Simulation summary

compound  symmetry  case  method  remark  result
Mg1 Pd4 Sn2 Sr1 (11-20) surface  R-3m  slab thickness = 9.0 Å  hybrid DFT (HSE06)  -  work function Φ 3.96 eV
D019 TiAl3  -  neutral antisite Ti on the Al sublattice (Ti_{Al}), Ti-rich environment, 48 atoms per supercell  hybrid DFT (HSE06)  doubtful: it includes the strain energy of another functional's geometry  defect formation enthalpy ΔHf -0.61 eV
vacancy-ordered double perovskite Rb2ZrCl6  Fm-3m  -  SevenNet-l3i5+D3(BJ) (machine-learned potential)  -  ΔEf -2.10 eV/atom
LaBrI2  P21/m  -  DFT (r2SCAN)  -  ΔEf -2.11 eV/atom